Sn2Mn3Se2 (#166), antimony-for-tin substitution (12-fold site), substitution level 1/8 by PBEsol+DMFT => max. long-lived d moment (PM state) 2.252 μ_B, instantaneous d-shell moment (maximum over sites) 2.781 μ_B
alpha-NaVO3 (C2/c), F substituting for O (2-fold site), 1 in 24 by PBEsol+DMFT => max. long-lived d moment (PM state) 0.986 μ_B, instantaneous d-shell moment (maximum over sites) 1.621 μ_B
CoMn8 (#139) by PBEsol+DMFT (remark: not the ground state) => max. long-lived d moment (PM state) 0.644 μ_B, instantaneous d-shell moment (maximum over sites) 2.124 μ_B, quasiparticle mass renormalization 1.773
wolframite-type FeVO4 (P2/c), neutral Fe vacancy, 24-atom cell by PBEsol+DMFT (remark: not the ground state) => max. long-lived d moment (PM state) 4.587 μ_B, instantaneous d-shell moment (maximum over sites) 4.630 μ_B
PdPbO2 (#74), silver-for-palladium substitution, substitution level 1/8 by PBEsol+DMFT => max. long-lived d moment (PM state) 0.039 μ_B, instantaneous d-shell moment (maximum over sites) 0.878 μ_B
MoCrF6 (#148), neutral molybdenum on the chromium site, supercell size: 32 atoms by PBEsol+DMFT => max. long-lived d moment (PM state) 2.937 μ_B, instantaneous d-shell moment (maximum over sites) 3.010 μ_B
PtNiC6N6 (Fm-3m) by PBEsol+DMFT => max. long-lived d moment (PM state) 1.763 μ_B, instantaneous d-shell moment (maximum over sites) 1.845 μ_B
alpha-Sn, niobium on a lattice site, 6.25% Nb-doped by PBEsol+DMFT => max. long-lived d moment (PM state) 1.272 μ_B, instantaneous d-shell moment (maximum over sites) 2.157 μ_B
Co5Ru3Si8 (#146), gallium-for-cobalt substitution (next to 7 Si), substitution level 1/10 by PBEsol+DMFT => max. long-lived d moment (PM state) 0.210 μ_B, instantaneous d-shell moment (maximum over sites) 1.400 μ_B
In2AgMnSe2S2 (#42) by PBEsol+DMFT => max. long-lived d moment (PM state) 4.156 μ_B, instantaneous d-shell moment (maximum over sites) 4.221 μ_B
Cu2Pd5Mo (#69) by PBEsol+DMFT => max. long-lived d moment (PM state) 0.822 μ_B, instantaneous d-shell moment (maximum over sites) 2.010 μ_B, quasiparticle mass renormalization 1.386
MnK2H6 (#225) by PBEsol+DMFT => max. long-lived d moment (PM state) 3.265 μ_B, instantaneous d-shell moment (maximum over sites) 3.422 μ_B
Ti8C5 (#166), chlorine-for-carbon substitution (site 2 of 3), substitution level 1/10 by PBEsol+DMFT => max. long-lived d moment (PM state) 0.130 μ_B, instantaneous d-shell moment (maximum over sites) 1.584 μ_B
triclinic CaGe2O5, niobium-for-calcium substitution, 25% Nb-doped by PBEsol+DMFT => max. long-lived d moment (PM state) 1.882 μ_B, instantaneous d-shell moment (maximum over sites) 2.090 μ_B
hexagonal WC (#187), niobium-for-tungsten substitution, substitution level 1/18 by PBEsol+DMFT => max. long-lived d moment (PM state) 0.030 μ_B, instantaneous d-shell moment (maximum over sites) 1.649 μ_B
Al3RhMg3Si2(10-10) (#189), film thickness 11.6 Å by PBEsol+DMFT => max. long-lived d moment (PM state) 0.000 μ_B, instantaneous d-shell moment (maximum over sites) 1.032 μ_B, quasiparticle mass renormalization 1.005
FeCuSb(100) (#129), film thickness 5.8 Å by PBEsol+DMFT => max. long-lived d moment (PM state) 2.364 μ_B, instantaneous d-shell moment (maximum over sites) 2.605 μ_B
TaVRuAl (F-43m) by PBEsol+DMFT => max. long-lived d moment (PM state) 2.428 μ_B, instantaneous d-shell moment (maximum over sites) 2.808 μ_B
NiCdRb2F6 (#225), neutral cadmium on the nickel site, supercell size: 40 atoms by PBEsol+DMFT (remark: not the ground state) => max. long-lived d moment (PM state) 1.928 μ_B, instantaneous d-shell moment (maximum over sites) 1.946 μ_B
Zr2Mn2CGe2 (#139), neutral carbon vacancy, supercell size: 35 atoms by PBEsol+DMFT => max. long-lived d moment (PM state) 2.809 μ_B, instantaneous d-shell moment (maximum over sites) 3.191 μ_B
RuInO4 (P2/c), (001) surface, 10.4 Å film by PBEsol+DMFT (remark: not the ground state) => max. long-lived d moment (PM state) 2.328 μ_B, instantaneous d-shell moment (maximum over sites) 2.651 μ_B
Cu2Te2O5Cl2 (#81) by PBEsol+DMFT (remark: not the ground state) => max. long-lived d moment (PM state) 0.846 μ_B, instantaneous d-shell moment (maximum over sites) 0.932 μ_B
CoSe (#166), 2D sheet, layer number N = 1 by PBEsol+DMFT => max. long-lived d moment (PM state) 0.323 μ_B, instantaneous d-shell moment (maximum over sites) 1.525 μ_B, quasiparticle mass renormalization 1.601
Mn3Rh2Se8 (C2/m) by PBEsol+DMFT (remark: not the ground state) => max. long-lived d moment (PM state) 4.404 μ_B, instantaneous d-shell moment (maximum over sites) 4.458 μ_B